Simulation summary

organosilicate glass (SiCOH) with CH2 as a quarter of its bridges (modelled as Si32C16O48H32), reaction Si-O + CH3OH → Si-OCH3 + H-O of one molecule with one Si-O bond, at one 1.62 Å bond picked as typical, with the attacked Si bonded to 4 O, and the leaving O to 2 Si at an angle of 128° to the bond by r2SCAN+rVV10 (remark: not checked against measurements; the glass is a bond-switching model) -> energy of the molecule beside the bond before it reacts (relative to the free gas and the empty glass) -0.59 eV